First-principles data

Calculations on O vacancy in low-density a-InGaZnO4 (density 4.75 g/cm³) (structure 3, 168 atoms per cell) with HSE06 (relaxed in HSE06) + transition-state theory with r2SCAN prefactors (remark: a learned potential made the glass; not checked against measurements) yield a log₁₀ D_eff (cm² s⁻¹) at 100 °C, accounting for trapping in charge state 0, with the Fermi level at the conduction-band minimum of -27.1, a log₁₀ D_eff (cm² s⁻¹) at 200 °C, accounting for trapping in charge state 0, with the Fermi level at the conduction-band minimum of -21.3, a log₁₀ D_eff (cm² s⁻¹) at 300 °C, accounting for trapping in charge state 0, with the Fermi level at the conduction-band minimum of -17.5 and a log₁₀ D_eff (cm² s⁻¹) at 400 °C, accounting for trapping in charge state 0, with the Fermi level at the conduction-band minimum of -14.9.